DFT results

## the aqueous oxidation of the Si-Si bond of SiF3-SiH2SiH3 (a cluster model of silicon) by HO2⁻, 3 further explicit waters, etchant at 1 mol/L, an alternative to the lowest path found, multistep oxidation
PBE0-D3(BJ)/SMD//B3LYP-D4 results
remark: this method missed its lab check; rough, as a constrained structure stands in for a saddle
Gibbs energy of activation at 25 °C taken as the largest increase from the reactants or any preceding minimum: 31.6 kJ/mol

## interstitial H near the HfO2–InAs(001) interface (In-terminated InAs), 4.7 Å into the amorphous HfO2 from interface 2, the lower cation-terminated (001) face of InAs against HfO2, bonded to 1 O at charge +1, bonded to 2 Hf at charge -1
HSE06 results
remark: one site in one model; shallow levels aren't counted
lowest-energy charge state over the entire InAs bandgap: 1 e

## bare WC(0001), ending in W, ordered monolayer of the thiol C6H6S (R-SH → RS* + ½ H2, R = phenyl)
rev-vdW-DF2 results
remark: this kind of calculation missed its lab check; at one density or more, a ring has leant over, and binds through its carbons
molecular areal density of lowest energy per molecule (candidates 3.42, 3.9 and 4.55): 3.90 molecules/nm²

## β-Si3N4(0001) functionalized with 6.0 NH2 and 6.0 NH per square nanometer, reaction N-InMe2* + N2H4 → N-InMe(NHNH2)* + CH4 (co-reactant's ligand exchange; following N-H* + InMe3 → N-InMe2* + CH4; the grafted In is bonded to one N and two NH2 of the surface), computational cell spanning 1.50 nm^2
r2SCAN+rVV10 results
position of the slab's highest filled level on the vacuum scale prior to the reaction step: -4.64 eV
slab LUMO energy relative to vacuum before the reaction step: -0.91 eV
change in outward dipole moment per cell from the initial surface to the transition state: -0.09 e Å

## bare GaN(10-10) surface, C atom (bonded to 3 H and C) of intact adsorbed EtSH, coverage 1.01 × 10¹⁴ cm⁻²
r2SCAN ΔSCF on r2SCAN+rVV10 geometries results
remark: not checked against measurements; at best metastable, as a reacted form is lower
C 1s core-electron binding energy shift (ΔCEBE) from C bonded to 3 H and C in an isolated EtSH molecule: -0.37 eV
initial-state part of the C 1s shift (relative to C bonded to 3 H and C in gaseous EtSH): 0.87 eV
final-state (screening) part of the C 1s shift (relative to C bonded to 3 H and C in gaseous EtSH): -1.24 eV

## GaAs (110) surface, bare before adsorption, with 11.8 × 10¹⁴ H atoms/cm² adsorbed, reaction H(g) → H(surface), in-plane supercell area: 1.35 nm2
RPBE//r2SCAN+rVV10 results
remark: r2SCAN+rVV10 missed its lab check on metals; a rebuilt layer, which a real surface needn't reach
mean energy of reaction for building up this coverage from zero: -2.18 eV

## subsurface interstitial N under the Mo(100) surface, the most weakly bound atom of an adsorbed layer of 5.0 N atoms/nm² (4 per cell), with the others left on the surface, most stable site up to 2.15 Å deep
rev-vdW-DF2 results
magnitude of the largest host-atom displacement from all N in the simulation cell: 0.42 Å
E_strain of the host lattice (whole cell, due to all N atoms): 2.72 eV

## amorphous In-Zn-O with In:Zn = 1:1, metal atom (of those within 4 Å) whose 1s level changes most at an O vacancy (charge +2)
r2SCAN results
remark: such values missed their lab check; a learned potential made the glass; some sites include a lasting rearrangement of the glass
magnitude of the ⁶⁷Zn quadrupole coupling constant C_Q, averaged over 17 sites where the metal is Zn: 39.3 MHz
minimum absolute nuclear quadrupole coupling constant C_Q of zinc-67 among 17 sites where that atom is zinc: 10.1 MHz
⁶⁷Zn NMR quadrupolar coupling magnitude abs(C_Q), highest of 17 Zn sites: 55.2 MHz
standard deviation (1σ) of the magnitude of the ⁶⁷Zn quadrupolar coupling constant C_Q over 17 Zn sites: 15.7 MHz
mean ⁶⁷Zn abs(C_Q), 7 sites bonded to 3 O: 53.4 MHz
mean ⁶⁷Zn abs(C_Q), 10 sites bonded to 4 O: 29.5 MHz

## In2O3 in the amorphous state, O atom (bonded to 4 In; 2.62 Å from the defect) at an O vacancy holding one H (charge +1; as H on metal; the missing O was bonded to 4 In; nearest metals In at 2.1 Å, In at 2.1 Å, In at 2.4 Å, In at 2.5 Å and In at 3.5 Å)
HSE06 on r2SCAN geometries results
remark: such values missed their lab check; a learned potential made the glass; the sign means little, as η is near 1
nuclear quadrupole coupling constant C_Q of ¹⁷O: -1.91 MHz

## the reaction SiH3CH3* → CH3* + SiH3* on Si-terminated PtSi(011) (axes b < a < c) precovered with 15.8 Si per nm², 1.58 nm² cell
RPBE//rev-vdW-DF2 results
remark: not checked against measurements; the surface itself rearranges; the layer rearranges into a lower form than its reference; the search may have missed a lower arrangement of the layer
reaction energy for separately adsorbed reactants and products: -1.13 eV

## substitutional Nb at a lattice site 4.6 Å below the stepped Ir(211) surface
rev-vdW-DF2 results
remark: this method missed its lab check on pure metals
energy to replace one iridium atom with niobium using the elemental solids as reservoirs: -1.85 eV

## single interstitial Rh atom in a-Zn2SiO4, charge state q = 0, lowest-energy site per supercell, averaged over supercells
r2SCAN+rVV10 on r2SCAN geometries results
remark: not checked against measurements; a learned potential made the glass; the glass settled further in some cells
solution energy relative to bulk Rh: 2.43 eV
insertion energy relative to an isolated Rh atom: -3.35 eV

## Si–O bond cleavage of Si(CH2CH2CF3)(CH3)2–OSiH3 by H3PO4 in aqueous solution (cluster model of a silylated oxide or low-k dielectric film), 1 M etchant, +3 explicit H2O, direct reaction, no adduct formed
ωB97M-V/SMD//B3LYP-D4 results
remark: this method missed its lab check
Gibbs energy of activation at 25 °C taken as the largest increase from the reactants or any preceding minimum: 104.2 kJ/mol
lg(k/s⁻¹) per bond from Eyring theory at 25 °C and c(etchant) = 1 mol/L: -5.5
log k2 (Eyring, per bond, k2 in M⁻¹ s⁻¹, 25 °C, infinite dilution): -5.5

## aqueous-phase oxidation of Ge(SiH3)2(OH)-SiH3 (a model cluster for SiGe) with H2SO5 at the Ge-Si bond, one-step oxidation by 1 molar preassociated etchant with 3 added explicit waters
ωB97M-V/C-PCM//B3LYP-D4 results
remark: this method missed its lab check
ΔG(separated reactants → reactant complex) at 25 °C: 2.7 kJ/mol
Gibbs energy of the transition state relative to the separated reactants (Ge-O forms, Si-O forms, Ge-Si breaks, O-O breaks and 2 H transfers, 25 °C): 83.3 kJ/mol
G_rel of the product complex (25 °C, reference: infinitely separated reactants): -434.1 kJ/mol

## hydrogenated amorphous silicon, with 10% H (modelled as H12Si108), one Xe atom, at one cell's lowest site, centred 2.82 Å from the nearest atom of the undisturbed glass, closest contact Xe to Si 3.05 Å
rev-vdW-DF2 on r2SCAN+rVV10 geometries results
remark: not checked against measurements; a learned potential made the glass
binding energy of the dissolved species in the host (free gas as zero, negative if bound): 1.22 eV

## amorphous indium gallium zinc oxide with an atomic ratio of In:Ga:Zn = 10:1:1, O atom (bonded to 3 In at 2.02 to 2.05 Å), undefected host, quenched structure no. 7
HSE06 on r2SCAN geometries results
remark: such values missed their lab check; a learned potential made the glass
nuclear quadrupole coupling constant C_Q of ¹⁷O: 3.83 MHz